First-principles data

compound; space group; case; method; result
MgZnO2; Cm; +2% biaxial strain in the (010) plane; DFT-PBEsol; "energy relative to the unstrained cell 4.824 meV/atom; mean in-plane stress, positive in tension 3.668 GPa"
HfZrN2; Pmma; -2.4% biaxial strain in the (010) plane; PET-MAD-S 1.6 (machine-learned potential); "energy relative to the unstrained cell 24.38 meV/atom; mean in-plane stress, positive in tension -14.36 GPa"
SnGeO4; Cmmm; +4.5% uniaxial strain along [100], other dimensions held; DFT (LDA); "energy relative to the unstrained cell 27.02 meV/atom; uniaxial stress, positive in tension 17.38 GPa"
LiRuN; P63mc; +2.4% biaxial strain in the (0001) plane; DFT-PBEsol; "energy relative to the unstrained cell 19.05 meV/atom; mean in-plane stress, positive in tension 10.07 GPa"
ZnGaAlO4; Imma; -1.2% biaxial strain in the (001) plane; SevenNet-l3i5 (machine-learned potential); "energy relative to the unstrained cell 2.095 meV/atom; mean in-plane stress, positive in tension -2.757 GPa"
diopside (calcium magnesium disilicate); -; -2% biaxial strain in the (001) plane; MACE-MPA-0+D3(BJ) (machine-learned potential); "energy relative to the unstrained cell 7.137 meV/atom; mean in-plane stress, positive in tension -5.422 GPa"
HfSn3O8; Pmmm; +4.5% biaxial strain in the (010) plane, other dimensions held; DFT-PBEsol; "energy relative to the unstrained cell 73.14 meV/atom; mean in-plane stress, positive in tension 19.33 GPa"
NaGe3P3; Pmc2_1; -2% biaxial strain in the (001) plane; DFT-PBE; "energy relative to the unstrained cell 4.444 meV/atom; mean in-plane stress, positive in tension -1.528 GPa"
In2GaBAs4; I-4; +2% biaxial strain in the (100) plane, other dimensions held; PET-OMat-S (machine-learned potential); "energy relative to the unstrained cell 7.872 meV/atom; mean in-plane stress, positive in tension 2.585 GPa"
Tl2TeCl6; Fm-3m; +1.5% biaxial strain in the (001) plane; SevenNet-0 (machine-learned potential); "energy relative to the unstrained cell 0.549 meV/atom; mean in-plane stress, positive in tension 0.181 GPa"
CoB; Pnma; -2.4% uniaxial strain along [100]; DFT (LDA); "energy relative to the unstrained cell 4.544 meV/atom; uniaxial stress, positive in tension -8.410 GPa"
NbTi3O8; P2/m; +3% shear strain between [010] and [001]; PET-OMAD-S (machine-learned potential); "energy relative to the unstrained cell 3.158 meV/atom; shear stress 3.187 GPa"
WMo3N4; P2/m; -1.2% biaxial strain in the (010) plane; PET-OMAD-S (machine-learned potential); "energy relative to the unstrained cell 4.988 meV/atom; mean in-plane stress, positive in tension -6.973 GPa"
GeS (germanium(II) sulfide); R3m; +0.75% biaxial strain in the (0001) plane; DFT (LDA); "energy relative to the unstrained cell 0.809 meV/atom; mean in-plane stress, positive in tension 0.954 GPa"
Sc2In3Al3N8; Cmm2; +2.25% shear strain between [100] and [001]; PET-OMAD-S (machine-learned potential); "energy relative to the unstrained cell 1.643 meV/atom; shear stress 1.779 GPa"
WMoCo6; P-6m2; +3% uniaxial strain along [11-20], other dimensions held; EAM (force field); "energy relative to the unstrained cell -45.56 meV/atom; uniaxial stress, positive in tension -4.016 GPa"